First-principles data

At the rev-vdW-DF2 level, solid SbBr3 (molecular crystal, space group Pnma) (remark: this method missed its lab check on differences between like compounds; probably too high, as the crystal has no thermal expansion or disorder; the crystal's bond lengths may be wrong, to judge by measurements) shows a sublimation entropy at 298 K and 1 bar of 177 J/(mol K).

At the rev-vdW-DF2 level, solid Ru(C5H3BrI)(C5H5) (C5H3BrI has SMILES Brc1c[cH-]cc1I) (molecular crystal, space group P212121, 4 formula units per primitive cell, hypothetical packing copied from the Fe analogue) (remark: this method missed its lab check on differences between like compounds; probably too high, as the crystal has no thermal expansion or disorder) shows a sublimation entropy at 298 K and 1 bar of 214 J/(mol K).

At the rev-vdW-DF2 level, the sublimation CdI2(s) → CdI2(g) (layered structure, space group P-3m1, 1 formula unit per primitive cell) (remark: this method missed its lab check on differences between like compounds; probably too high, as the crystal has no thermal expansion or disorder) shows a sublimation entropy at 298 K and 1 bar of 165 J/(mol K).

At the rev-vdW-DF2 level, the phase change Nb2Br10 (solid) → Nb2Br10 (gas) (molecular crystal, space group P-1, 1 formula unit per primitive cell) (remark: this method missed its lab check on differences between like compounds; probably too high, as the crystal has no thermal expansion or disorder) shows a sublimation entropy at 298 K and 1 bar of 216 J/(mol K).

At the rev-vdW-DF2 level, solid C6H16F4N2Si (SMILES C[N+]1(C)CC[N+](C)(C)[Si-2]1(F)(F)(F)F) (molecular crystal, space group P21, 2 formula units per primitive cell) (remark: this method missed its lab check on differences between like compounds; probably too high, as the crystal has no thermal expansion or disorder) shows a sublimation entropy at 298 K and 1 bar of 200 J/(mol K).

According to rev-vdW-DF2, solid Zr(C7H7)(C5H4Me) (C7H7 has SMILES C1=CC=C[CH-]C=C1) (molecular crystal, space group P21/c, 4 formula units per primitive cell) (remark: this method missed its lab check on differences between like compounds; probably too high, as the crystal has no thermal expansion or disorder; a very soft mode may overstate the entropy and pressure) has a sublimation entropy at 298 K and 1 bar of 208 J/(mol K).

At the rev-vdW-DF2 level, solid Ir(C6H8)(C5H4Me) (C6H8 has SMILES C1=CCCC=C1) (molecular crystal, space group P21/c, 4 formula units per primitive cell) (remark: this method missed its lab check on differences between like compounds; probably too high, as the crystal has no thermal expansion or disorder) shows a sublimation entropy at 298 K and 1 bar of 221 J/(mol K).

According to rev-vdW-DF2, solid Ga(iPr-amd)3 (molecular crystal, space group R3, 1 formula unit per primitive cell, hypothetical packing copied from the In analogue, an ordered model of a disordered crystal) (remark: this method missed its lab check on differences between like compounds; probably too high, as the crystal has no thermal expansion or disorder) has a sublimation entropy at 298 K and 1 bar of 263 J/(mol K).

According to rev-vdW-DF2, the phase change CdCl2 (solid) → CdCl2 (gas) (layered structure, space group R-3m, 1 formula unit per primitive cell) (remark: this method missed its lab check on differences between like compounds; probably too high, as the crystal has no thermal expansion or disorder) has a sublimation entropy at 298 K and 1 bar of 169 J/(mol K).

According to rev-vdW-DF2, the sublimation Zr2(thd)2(OiPr)6(s) → Zr2(thd)2(OiPr)6(g) (molecular crystal, space group P-1, 1 formula unit per primitive cell, an ordered model of a disordered crystal) (remark: this method missed its lab check on differences between like compounds; probably too high, as the crystal has no thermal expansion or disorder; a very soft mode may overstate the entropy and pressure) has a sublimation entropy at 298 K and 1 bar of 329 J/(mol K).

According to rev-vdW-DF2, solid Hf(C7H7)(C5H5) (C7H7 has SMILES C1=CC=C[CH-]C=C1) (molecular crystal, space group Pnma, 4 formula units per primitive cell, hypothetical packing copied from the Zr analogue) (remark: this method missed its lab check on differences between like compounds; probably too high, as the crystal has no thermal expansion or disorder; a very soft mode may overstate the entropy and pressure) has a sublimation entropy at 298 K and 1 bar of 191 J/(mol K).

At the rev-vdW-DF2 level, solid Mo(C5H4tBu)2Cl2 (molecular crystal, space group P21) (remark: this method missed its lab check on differences between like compounds; probably too high, as the crystal has no thermal expansion or disorder) shows a sublimation entropy at 298 K and 1 bar of 229 J/(mol K).